DFT results

formula; space group; method; result
orthorhombic Ba2BiAs; Cmcm, no. 63; r²SCAN+rVV10; "plasma frequency 0.66 eV; rms Fermi velocity 2.47 ×10⁵ m/s; resistivity times mean free path 315 ×10⁻¹⁶ Ω m²; lowest plasma frequency 0.61 eV; highest plasma frequency 0.71 eV; resistivity times mean free path along best axis 301 ×10⁻¹⁶ Ω m²"
monoclinic ZnGeAsP; Cc, no. 9; r²SCAN shifted to the HSE06 gap; "calculated onset above band gap 0.20 eV; onset of direct absorption at 10 per μm 2.47 eV; direct absorption at 589 nm 3.4 per μm; efficiency of an ideal solar cell 0.5 μm thick by direct absorption 23.7 %"
monoclinic Rb2Rh(CO3)2; C2/m, no. 12; r2SCAN meta-GGA; hole mass (along b) 2.7 m_e
orthorhombic RbNa2MoF6; Pnnm, no. 58; HSE06 hybrid DFT; calculated band gap 3.81 eV
monoclinic Sr2AgWO6; C2/m, no. 12; r²SCAN shifted to the HSE06 gap; "refractive index at long wavelengths 2.54; electronic permittivity 6.47; refractive index at 589 nm 3.09; birefringence at long wavelengths 0.664; birefringence at 589 nm 1.842; onset of direct absorption at 1 per μm 2.01 eV"
tetragonal Ba2HfSe4; I4/mmm, no. 139; r²SCAN+rVV10; distance to the next valence band 0.03 eV
orthorhombic CoNiPt2; Cmmm, no. 65; r2SCAN meta-GGA; "unscreened plasma energy of free electrons 6.46 eV; least unscreened plasma energy over polarisations 6.07 eV; lowest plasmon 22.73 eV; plasmonic quality −ε1/ε2 at 633 nm 0.39; sunlight absorbed by an opaque piece 31 %; daylight through a 10 nm film 18 %"
Ho7PtI12; R-3; r²SCAN+rVV10; "electron density of states mass 0.89 m_e; effective density of conduction states at 300 K 2.1e+19 per cm³; distance to the next conduction band of its spin 0.10 eV; hole mass 5.7 m_e; hole density of states mass 5.9 m_e; effective density of valence states at 300 K 3.6e+20 per cm³"
tetragonal Sr2Ir3AgSb4; P-4m2, no. 115; r2SCAN meta-GGA; "electrons per atom (filled shells, Sb 5p) 3.6; band centre from the Fermi level (filled shells, Sb 5p) -3.81 eV"
monoclinic K3TlCe2Se6; C2/m, no. 12; r²SCAN+rVV10; "nearest neighbours (Ce–Se) 2.87 Å; nearest neighbours (K–Se) 3.15 Å; nearest neighbours (Tl–Se) 3.18 Å"
tetragonal Ca2MnO3Cl; P4/nmm, no. 129; r²SCAN+U+rVV10; volume 14.1 Å³/atom
Na3Nd(BO3)2; P21/c; r2SCAN meta-GGA; "electron density of states mass 0.55 m_e; effective density of conduction states at 300 K 1e+19 per cm³; distance to the next conduction band 1.09 eV; hole mass 6.3 m_e; hole density of states mass 7.3 m_e; effective density of valence states at 300 K 5e+20 per cm³"
trigonal Rb3NaAg2H6; P-3m1, no. 164; r²SCAN shifted to the HSE06 gap; "onset of direct absorption at 1 per μm 3.10 eV; calculated onset above band gap 0.26 eV; onset of direct absorption at 10 per μm 3.94 eV; direct absorption at 589 nm 0.00 per μm; efficiency of an ideal solar cell 0.5 μm thick by direct absorption 2.9 %"
rhombohedral Na3Li5Br8; R-3m, no. 166; r²SCAN shifted to the HSE06 gap; "refractive index at long wavelengths 1.76; electronic permittivity 3.10; refractive index at 589 nm 1.79; birefringence at long wavelengths 0.001; birefringence at 589 nm 0.001; Abbe number 37"
trigonal Cs3Hg2F9; P-3m1, no. 164; r2SCAN meta-GGA; sizes of spin moments (with spin-orbit coupling, Hg) 0.23 μB
monoclinic Sr3CaLa2Te6; C2/m, no. 12; r²SCAN+rVV10; states at the Fermi level 0.43 per eV per atom